a free-standing (110) film of 6 cation layers cut from tetragonal (P42/nmc) ZrO2, indexed on a 3.6 × 3.6 × 5.2 Å cell, with 4 H2O taken up on each face per 26 Å² cell
functional: one-shot HSE06 on r²SCAN+rVV10 orbitals and geometries
remark: not checked against measurements; some molecules are loosely bound and turn easily; sensitive to the arrangement of H
ionisation energy change ΔIE from the bare film (bulk band-edge reference, two-face average): -1.39 eV

Pca2_1 Hf0.5Zr0.5O2 (010) slab in vacuum (6 cation layers), polar axis along c, alternating Hf and Zr planes, 1 H2O adsorbed per 27 Å² surface cell on each side
functional: one-shot HSE06 on r²SCAN+rVV10 orbitals and geometries
remark: not checked against measurements; sensitive to the arrangement of H
ionisation energy change ΔIE from the bare film (bulk band-edge reference, two-face average): -0.85 eV

freestanding (100)-oriented brookite (Pbca) TiO2 film 6 cation layers thick, planes indexed using lattice constants 9.2, 5.4, 5.1 Å, after adsorption of 1 HCl on each face of the 28 Å² cell
functional: one-shot HSE06 on r²SCAN+rVV10 orbitals and geometries
remark: not checked against measurements; sensitive to the arrangement of H
ionisation energy change ΔIE from the bare film (bulk band-edge reference, two-face average): 0.47 eV

Pca2_1 HfO2 (111) slab in vacuum (5 cation layers), polarization along c, NH3 adsorbed on both sides, 1 per side per 45 Å² surface cell
functional: one-shot HSE06 on r²SCAN+rVV10 orbitals and geometries
remark: not checked against measurements; sensitive to the arrangement of H
ionisation energy change ΔIE from the bare film (bulk band-edge reference, two-face average): -1.33 eV